Computed values

crystal & case & method & remark & result \\
\hline
monoclinic P21/c HfO2 co-doped with Ga (12.5%) and Ta (12.5%) on the cation sublattice & unstressed, disorder represented by a single Hf24Ga4Ta4O64 quasirandom cell & HSE06 & - & mean static permittivity (at fixed strain) 18.7; lowest principal static permittivity (at fixed strain) 16.0; middle principal static permittivity (at fixed strain) 19.2; highest principal static permittivity (at fixed strain) 21.0 \\
Hf0.5Zr0.5O2 in the tetragonal P42/nmc phase with 9.38% anion-site N substitution and compensating vacancies on 4.69% of the O sites & unstressed, disorder represented by a single Hf16Zr16O55N6 quasirandom cell & PBEsol & the same calculation in r2SCAN+rVV10 missed its lab check & mean static permittivity (at fixed strain) 38.0; lowest principal static permittivity (at fixed strain) 24.4; middle principal static permittivity (at fixed strain) 36.9; highest principal static permittivity (at fixed strain) 52.8 \\
perovskite-type SrTiO3/CaTiO3 superlattice with (001) interfaces & 1 and 1 cation planes in turn, stress-free, space group Pmc21, pseudocubic axes a ≤ b, single domain at 0 K and fixed strain & LDA & the same calculation in r2SCAN+rVV10 missed its lab check; the cell is polar, so this may be a frozen ferroelectric's response; omits the quantum motion that keeps real SrTiO3 non-polar & mean static permittivity 163; static permittivity normal to the layers 221; static permittivity along a 135; static permittivity along b 135; static permittivity along c 221 \\
Pca2_1 ZrO2:Y with 6.25% Y on the cation sublattice and 1.56% compensating plus 1.56% uncompensated V_O on the O sublattice & unstressed, disorder represented by a single Zr30Y2O62 quasirandom cell & LDA & not checked against measurements & mean static permittivity (at fixed strain) 26.1; mean optical permittivity 5.67; static permittivity along the long axis a (at fixed strain) 21.4; static permittivity along b (at fixed strain) 26.8; static permittivity along the polar axis c (at fixed strain) 30.1 \\
m-ZrO2 (P21/c) & εxx = εyy = -2% referred to the polar phase's (101) plane, this phase's own lowest-energy orientation & r2SCAN+rVV10 & not checked against measurements; the monoclinic phase is strongly distorted & mean static permittivity (at fixed strain) 27.9; static permittivity normal to the film (at fixed strain, with its long axis at about 45° to the film's normal, its twofold axis in the film's plane and the normal within its acute angle) 24.5; mean optical permittivity 4.87; lowest principal static permittivity (at fixed strain) 17.3; middle principal static permittivity (at fixed strain) 24.6; highest principal static permittivity (at fixed strain) 41.9 \\
NaTaO3 perovskite & (001) film, biaxial ε∥ = 0%, SG Pnma, pc axes a ≤ b, monodomain, 0 K, const. strain & r2SCAN+rVV10 with PBEsol's Born charges and ε∞ & this method missed its lab check; the soft mode is very sensitive to the pseudopotentials & mean static permittivity 121; static permittivity normal to the film 125; static permittivity along a 111; static permittivity along b 126; static permittivity along c 125 \\
polar orthorhombic (Pca21) ZrO2 with Al on 18.8% of the cation sites and compensating vacancies on 4.69% of the O sites & unstressed, disorder represented by a single Zr26Al6O61 quasirandom cell & LDA & the polar phase is strongly distorted & mean static permittivity (at fixed strain) 25.8; static permittivity along the long axis a (at fixed strain) 20.4; static permittivity along b (at fixed strain) 25.9; static permittivity along the polar axis c (at fixed strain) 31.2 \\
t-phase ZrO2 (P42/nmc) with 6.25% In (cation-site basis) and 1.56% compensating O vacancies (O-site basis) & epitaxial constraint: polar phase (001), biaxial strain 0%, orientation of lowest energy for this phase, 1 SQS, Zr30In2O63 & r2SCAN+rVV10 & this method missed its lab check & mean static permittivity (at fixed strain) 50.6; static permittivity normal to the film (at fixed strain, with its fourfold axis in the film's plane) 68.3; lowest principal static permittivity (at fixed strain) 18.8; middle principal static permittivity (at fixed strain) 61.5; highest principal static permittivity (at fixed strain) 71.4 \\